First-principles data

bare (110) face of tungsten, reaction MoCp2H2 → MoH(C5H5)2* + H* (MoCp2H2 = bis(cyclopentadienyl)dihydridomolybdenum) at a full inhibitor layer of aniline (bound by aniline → C6H6N* + ½ H2; 2.7 per nm²), supercell area 1.48 nm², p<sub>gas</sub> = 10 Pa
functional: transition-state theory on optB88-vdW//r²SCAN+rVV10
remark: not checked against measurements; a higher saddle may lie on the way; a spectator ligand has slipped on or left its metal; assumes that the H is carried off; from a constrained structure, not a true saddle; other bonds change too; the inhibitors move aside, over an unknown barrier; the top may be a constrained point on the way into the layer; with estimated vibrations
log10 of the net turnover frequency in s⁻¹ at 150 °C, neglecting competing reactions: -5.0
log10 of the net turnover frequency in s⁻¹ at 250 °C, neglecting competing reactions: -4.2
log10 of the net turnover frequency in s⁻¹ at 350 °C, neglecting competing reactions: -3.6

bare (0001) face of ruthenium, reaction CCTBA → C12H9Co2O6* + H* (by C-H scission; CCTBA = dicobalt hexacarbonyl tert-butylacetylene) at a full inhibitor layer of butanethiol (bound by BuSH → C4H9S* + ½ H2; 5.7 per nm²), supercell area 1.57 nm², p<sub>gas</sub> = 10 Pa
functional: transition-state theory on rev-vdW-DF2//r²SCAN+rVV10
remark: not checked against measurements; a surface atom is drawn up, over an unknown barrier; from a constrained structure, not a true saddle; the final products' energy is unknown; with estimated vibrations
log10 of the net turnover frequency in s⁻¹ at 150 °C, neglecting competing reactions: -75.6
log10 of the net turnover frequency in s⁻¹ at 250 °C, neglecting competing reactions: -62.3
log10 of the net turnover frequency in s⁻¹ at 350 °C, neglecting competing reactions: -53.2

a-HfO<sub>2</sub> slab with 6.7 surface OH per nm², reaction [C8H17O3P]H* + Hf(NMe2)4 → [C8H17O3P]Hf(NMe2)3* + HNMe2 (Hf(NMe2)4 = tetrakis(dimethylamido)hafnium) at a full inhibitor layer of octylphosphonic acid (bound by OctPO3H2 + OH* → PC8H17O3* + H* + H2O; 5.0 per nm²), supercell area 1.19 nm², p<sub>gas</sub> = 10 Pa
functional: transition-state theory on r²SCAN+rVV10
remark: not checked against measurements; from a constrained structure, not a true saddle; one patch of a glass that a learned potential made; the final products' energy is unknown; the reference layer relaxed to a lower form; with estimated vibrations
log10 of the net turnover frequency in s⁻¹ at 150 °C, neglecting competing reactions: -86.4
log10 of the net turnover frequency in s⁻¹ at 250 °C, neglecting competing reactions: -71.4
log10 of the net turnover frequency in s⁻¹ at 350 °C, neglecting competing reactions: -61.1

hydroxylated m-ZrO<sub>2</sub>(-111) surface (bridging OH density 4.5 nm⁻²) with the adsorbed O-MoO<sub>2</sub>Br* formed by O-H* + MoO<sub>2</sub>Br<sub>2</sub> → O-MoO<sub>2</sub>Br* + HBr, reaction MoO2Br* + H2 → (MoO2Br·H2)* (with its H-H bond parted), supercell area 1.33 nm², p<sub>gas</sub> = 10 Pa
functional: transition-state theory on ωB97M-V//r²SCAN+rVV10
remark: not checked against measurements; a structure isn't fully relaxed; the product can fall back, so it assumes a further step that takes 1 s; with estimated vibrations
log10 of the net turnover frequency in s⁻¹ at 150 °C, neglecting competing reactions: -18.2
log10 of the net turnover frequency in s⁻¹ at 250 °C, neglecting competing reactions: -14.3
log10 of the net turnover frequency in s⁻¹ at 350 °C, neglecting competing reactions: -11.6
log10 of the net turnover frequency in s⁻¹ at 450 °C, neglecting competing reactions: -9.7

clean TiN(100), reaction Ru(tmm)(CO)3 → Ru(tmm)(CO)2* + CO* (Ru(tmm)(CO)3 = tricarbonyl(trimethylenemethane)ruthenium) at a full inhibitor layer of iodoethane (bound by EtI → C2H5* + I*; 1.7 per nm²), less one molecule per cell,, supercell area 1.78 nm², p<sub>gas</sub> = 10 Pa
functional: transition-state theory on rev-vdW-DF2//r²SCAN+rVV10
remark: not checked against measurements; an unconfirmed saddle; its electronic state is in doubt; the product can fall back, so it assumes a further step that takes 1 s; with estimated vibrations
log10 of the net turnover frequency in s⁻¹ at 150 °C, neglecting competing reactions: -0.4
log10 of the net turnover frequency in s⁻¹ at 250 °C, neglecting competing reactions: -0.9
log10 of the net turnover frequency in s⁻¹ at 350 °C, neglecting competing reactions: -2.5

H–Si(110) (every top-layer Si singly H-terminated), reaction Si-H* + RuO4 → Si-(RuO4·H)*, supercell area 1.25 nm², p<sub>gas</sub> = 10 Pa
functional: transition-state theory on HSE06-D3(BJ)//r²SCAN+rVV10
remark: r2SCAN+rVV10 missed its lab check on sticking probabilities; a lower path may exist; a lower, reacted state exists; an electron probably moves on adsorption
log10 of the net turnover frequency in s⁻¹ at 150 °C, neglecting competing reactions: 3.0
log10 of the net turnover frequency in s⁻¹ at 250 °C, neglecting competing reactions: 2.6
log10 of the net turnover frequency in s⁻¹ at 350 °C, neglecting competing reactions: 2.4
log10 of the net turnover frequency in s⁻¹ at 450 °C, neglecting competing reactions: 2.2

bare (111) face of copper, reaction [C4H10Si]H* + Ru(EtCp)2 → [C4H10Si]Ru(EtCp)* + EtCpH (Ru(EtCp)2 = bis(ethylcyclopentadienyl)ruthenium) at a full inhibitor layer of butylsilane (bound by SiH3(nBu) → SiC4H11* + ½ H2; 6.1 per nm²), supercell area 1.48 nm², p<sub>gas</sub> = 10 Pa
functional: transition-state theory on rev-vdW-DF2//r²SCAN+rVV10
remark: not checked against measurements; from a constrained structure, not a true saddle; the final products' energy is unknown; with estimated vibrations
log10 of the net turnover frequency in s⁻¹ at 150 °C, neglecting competing reactions: -116.8
log10 of the net turnover frequency in s⁻¹ at 250 °C, neglecting competing reactions: -94.6
log10 of the net turnover frequency in s⁻¹ at 350 °C, neglecting competing reactions: -79.5

amorphous MoO<sub>3</sub> surface bearing 4.1 OH groups per square nanometer, a model of the native oxide on Mo metal, reaction [C5H4N]H* + MoO2Cl2 → [C5H4N]MoO2Cl* + HCl at a full inhibitor layer of pyridine (bound by pyridine → C5H4N* + H*; 2.0 per nm²), supercell area 1.46 nm², p<sub>gas</sub> = 10 Pa
functional: transition-state theory on rev-vdW-DF2//r²SCAN+rVV10
remark: not checked against measurements; a structure isn't fully relaxed; from a constrained structure, not a true saddle; its electronic state is in doubt; one patch of a glass that a learned potential made; with estimated vibrations
log10 of the net turnover frequency in s⁻¹ at 250 °C, neglecting competing reactions: 1.2
log10 of the net turnover frequency in s⁻¹ at 400 °C, neglecting competing reactions: 2.2
log10 of the net turnover frequency in s⁻¹ at 550 °C, neglecting competing reactions: 1.8